DFT results

PET-OMAD-S (machine-learned potential) run on (010) Nb4CN surface in P21/m, film thickness 4.7 Å finished: γ_surf = 2.81 J m-2
DFT (PBE) run on (100) Ni2InSb surface in Pmn21, film thickness 5.7 Å (remark: doubtful: it includes the strain energy of another functional's geometry) finished: γ_surf = 0.96 J m-2